costibite CoSbS(1 0 0) surface in Pmn21, d_slab = 5.4 Å by PBEsol → mean distance to the nearest neighbour 2.198 Å, distance between the film's outermost nuclei 3.505 Å, shortest distance between two atoms 2.061 Å
Cu5 Ni1(1 0 0) surface in C2/m, d_slab = 6.1 Å by r2SCAN → mean distance to the nearest neighbour 2.480 Å, distance between the film's outermost nuclei 4.129 Å, shortest distance between two atoms 2.446 Å
Cl4 Pb1 Sr1, (11-20)-oriented film, ≈8-Å-thick layer, film plane {110} in the underlying cubic frame, outermost Pb exchanged for Hg by PBE → mean distance to the nearest neighbour 2.690 Å, height between the outermost atoms 5.662 Å, distance from a replaced site to the nearest atom of the rest of the film 2.438 Å
Mg2Sb2SeS5, sheet by PBE → mean distance to the nearest neighbour 2.445 Å, height between the outermost atoms 3.603 Å, lattice constant a 6.511 Å, lattice constant b 11.22 Å, mean distance from Se to its 3 nearest neighbours 2.726 Å, mean distance from S to its 3 nearest neighbours 2.577 Å